tetragonal YZr4Mn5 (P4/mmm) by r2SCAN (remark: doubtful: it includes the strain energy of another functional's geometry) => E_f 0.13 eV atom⁻¹
rhombohedral RuTi2NbN4 (R3m) by SevenNet-0 (machine-learned potential) => E_f -0.97 eV atom⁻¹
cubic ordered Ta0.5Nb0.5Co2 (F-43m) by MACE-MPA-0 (machine-learned potential) => E_f -0.19 eV atom⁻¹
monoclinic SrAg2Te2 (C2/c) by r2SCAN-L => E_f -0.77 eV atom⁻¹
orthorhombic CdBe4S2Se3 (Imm2) by r2SCAN+rVV10 => E_f -0.96 eV atom⁻¹
monoclinic Cu2HgSiSeTe3 (Cm) by WC (remark: doubtful: it includes the strain energy of another functional's geometry) => E_f -0.05 eV atom⁻¹
orthorhombic Mn2IrCo2PdAl2 (Imma) by r2SCAN (remark: doubtful: it includes the strain energy of another functional's geometry) => E_f -0.55 eV atom⁻¹
GdPd2In3 (P6/mmm) by PBEsol => E_f -0.56 eV atom⁻¹